crystal, symmetry, system, theory, remark, result, measured
SbFeO3, R3m, -, PBEsol, -, cell length a 5.594 angstrom; c lattice constant 7.020 angstrom, -
AlCu, P63/mmc, -, r2SCAN, -, cell length a 2.742 angstrom; c lattice constant 8.110 angstrom, -
CdZn3Se2Te2, Pm, -, PBEsol, -, cell length a 7.299 angstrom; lattice parameter b 4.220 angstrom; c lattice constant 7.328 angstrom, -
FeGa3, P42/mnm, "Cu substitutional on Fe, doped with 12.5% copper", PBE, -, cell length a 6.310 angstrom; c lattice constant 6.573 angstrom; average bond length at the dopant site (9 nearest neighbors) 2.548 angstrom; change in average atomic volume 0.801 %, -
Ga4PAs3, Amm2, "Se substitutional on P, 1/4 substitution", PBE, -, cell length a 4.063 angstrom; lattice parameter b 8.088 angstrom; c lattice constant 11.44 angstrom; average bond length at the dopant site (4 nearest neighbors) 2.601 angstrom; change in average atomic volume 2.324 %, -
rutile NiF2, P42/mnm, "Ga substitutional on Ni, 1/8 substitution", PBEsol, -, cell length a 4.658 angstrom; c lattice constant 3.061 angstrom; change in average atomic volume 1.955 %, -
Ge5C3, Cm, "As substitutional on C (site 2 of 3), doped with 16.7% arsenic", PBEsol, -, cell length a 11.12 angstrom; lattice parameter b 3.482 angstrom; c lattice constant 6.536 angstrom; mean dopant–nearest-neighbour distance 2.004 angstrom; change in average atomic volume 8.935 %, -
PtPd2NiSi4, Pm, -, PBEsol, -, cell length a 8.020 angstrom; lattice parameter b 3.487 angstrom; c lattice constant 8.039 angstrom, -
rutile VO2, -, -, PBEsol, -, cell length a 4.535 angstrom; c lattice constant 2.804 angstrom, "a = 4.53, c = 2.869 Å (rutile, tetragonal high-temperature phase)"
Sn3S2Se4, -, 2D form, PBE, -, cell length a 3.819 angstrom; lattice parameter b 19.80 angstrom; vertical distance between the top and bottom atoms 3.241 angstrom, -
TaCo2, Fd-3m, "Pt substituting for Co, 1 in 16", PBEsol, -, cell length a 6.685 angstrom; average bond length at the dopant site (6 nearest neighbors) 2.444 angstrom; change in average atomic volume 2.103 %, -
Mo4S4Se3Te, P3m1, "Ta substitutional on Mo (site 1 of 4), 1/12 substitution", PBE+D3(BJ), -, cell length a 3.251 angstrom; c lattice constant 24.95 angstrom; average bond length at the dopant site (6 nearest neighbors) 2.588 angstrom; change in average atomic volume 0.483 %, -
LiBaF3, Pm-3m, "Mg substituting for Li, 1 in 8", PBEsol, -, cell length a 3.982 angstrom; average bond length at the dopant site (6 nearest neighbors) 1.954 angstrom; change in average atomic volume 2.072 %, -
ZrHg3, Pm-3m, "Zn substitutional on Zr, 1/8 substitution", PBEsol, -, cell length a 4.367 angstrom; average bond length at the dopant site (12 nearest neighbors) 3.086 angstrom; change in average atomic volume -0.178 %, -
NbWS4, P-6m2, +3% biaxial strain in the (0001) plane, PBE+D3(BJ), -, cell length a 3.324 angstrom; c lattice constant 11.93 angstrom, -
cubic PdSe2, -, "Bi substitutional on Se, 1/16 substitution", rVV10, -, cell length a 6.371 angstrom; average bond length at the dopant site (4 nearest neighbors) 2.763 angstrom; change in average atomic volume 1.641 %, -
W5Ge4Si6, P1, "Zn substitutional on Ge (site 4 of 4), 1/8 substitution", PBEsol, -, cell length a 3.237 angstrom; lattice parameter b 6.493 angstrom; c lattice constant 10.29 angstrom; average bond length at the dopant site (10 nearest neighbors) 2.651 angstrom; change in average atomic volume -0.119 %, -
ScTiN2, Pmmn, -, PBE, -, cell length a 3.080 angstrom; lattice parameter b 4.382 angstrom; c lattice constant 6.198 angstrom, -
2H-WSe2, P63/mmc, -, PBE+D3(BJ), -, cell length a 3.281 angstrom; c lattice constant 12.79 angstrom, a = 3.286 Å (2H)
Zn2SnGeN4, Pc, -, PBE, -, cell length a 5.393 angstrom; lattice parameter b 5.713 angstrom; c lattice constant 8.549 angstrom, -
Ca2Mg4AsBi3, P3m1, "In substitutional on Mg (site 3 of 4), doped with 8.33% indium", r2SCAN, -, cell length a 4.682 angstrom; c lattice constant 15.06 angstrom; average bond length at the dopant site (10 nearest neighbors) 3.268 angstrom; change in average atomic volume 1.039 %, -
InP, -, -, PBEsol, -, cell length a 5.878 angstrom, a = 5.869 Å (cubic)
CoNi4, C2/m, -, PBEsol, -, cell length a 8.121 angstrom; lattice parameter b 2.442 angstrom; c lattice constant 5.997 angstrom; mass per unit volume 9.410 g/cm³; average nearest-neighbour interatomic distance 2.439 angstrom; β angle of the conventional unit cell 119.3 degrees, -
Na2CuP, Cmcm, "Se substitutional on P, 1/8 substitution", PBEsol, -, cell length a 8.642 angstrom; lattice parameter b 6.876 angstrom; c lattice constant 5.202 angstrom; average bond length at the dopant site (2 nearest neighbors) 2.341 angstrom; change in average atomic volume 0.398 %, -
SrHfCO, R3m, "N substituting for O, 1 in 7", PBE, -, cell length a 3.425 angstrom; c lattice constant 17.93 angstrom; average bond length at the dopant site (6 nearest neighbors) 2.469 angstrom; change in average atomic volume 0.055 %, -
Al2NP, P3m1, -, PBE, -, cell length a 3.489 angstrom; c lattice constant 5.795 angstrom, -
Ga5AlN6, P31m, -, r2SCAN, -, cell length a 5.497 angstrom; c lattice constant 5.161 angstrom; mass per unit volume 5.651 g/cm³; average nearest-neighbour interatomic distance 1.923 angstrom; Ga–neighbour distance averaged over the 4 closest atoms 1.952 angstrom, -
cubic Laves phase NaAu2, -, "Pt substitutional on Au, doped with 6.25% platinum", PBE, -, cell length a 7.951 angstrom; average bond length at the dopant site (6 nearest neighbors) 2.761 angstrom; change in average atomic volume -0.828 %, -
CoGa2, P4/mmm, -, PBE, -, cell length a 2.781 angstrom; c lattice constant 5.694 angstrom; mass per unit volume 7.482 g/cm³; average nearest-neighbour interatomic distance 2.511 angstrom; shortest interatomic distance 2.511 angstrom, -
Al4PAs3, Pmm2, "Pb substitutional on Al (next to 4 As), doped with 25% lead", r2SCAN, -, cell length a 4.042 angstrom; lattice parameter b 8.285 angstrom; c lattice constant 5.850 angstrom; average bond length at the dopant site (4 nearest neighbors) 2.802 angstrom; change in average atomic volume 10.13 %, -
Ge3Si5, P3m1, -, PBE, -, cell length a 3.927 angstrom; c lattice constant 12.97 angstrom, -
trirutile Ta2VO6, -, "Cr substitutional on vanadium, 1/4 substitution", PBEsol, not the ground state, cell length a 4.755 angstrom; c lattice constant 8.970 angstrom; average bond length at the dopant site (6 nearest neighbors) 2.017 angstrom; change in average atomic volume -0.607 %, -